cation-codoped polar orthorhombic Hf$_{0.5}$Zr$_{0.5}$O$_{2}$ containing Zn (6.25% of cation sites) and W (6.25% of cation sites), relaxed lattice parameters and positions (zero stress), one Hf$_{14}$Zr$_{14}$Zn$_{2}$W$_{2}$O$_{64}$ SQS, no configurational averaging / r2SCAN+rVV10 / mean Born charge of zinc: 2.59 e / mean Born charge of hafnium: 5.28 e / mean Born charge of zirconium: 5.35 e / mean Born charge of tungsten: 6.67 e / mean Born charge of oxygen: -2.62 e